compound	method	result
polycrystalline Cu containing 0.072% Ta (grain size 120 nm, Σ5(100) twist boundaries)	PBE	QGB (host metal, covered boundary) 1.18 eV; energy change upon segregation ΔE_seg -0.638 eV
0.185% In-doped Cu with 57 nm grains and Σ5(310) GBs	PBE	QGB (host metal, covered boundary) 1.08 eV; energy change upon segregation ΔE_seg -0.940 eV
polycrystalline Cu containing 0.14% Sn (grain size 100 nm, Σ5(100) twist boundaries)	PBE	QGB (host metal, covered boundary) 0.972 eV; energy change upon segregation ΔE_seg -0.733 eV
0.11% Zr-doped Cu with 120 nm grains and Σ5(310) GBs	PBE with saddles	QGB (host metal, covered boundary) 1.35 eV; solute concentration in the bulk of the grains 0.014 at%; log10 lifetime (h) 6.38
Cu with 0.15% Zr, 120 nm grains and Σ5(310) boundaries	PBE	QGB (host metal, covered boundary) 1.36 eV; energy change upon segregation ΔE_seg -1.80 eV
0.4% Nb-doped Cu with 30 nm grains and Σ5(310) GBs	PBE	QGB (host metal, covered boundary) 1.41 eV; energy change upon segregation ΔE_seg -1.40 eV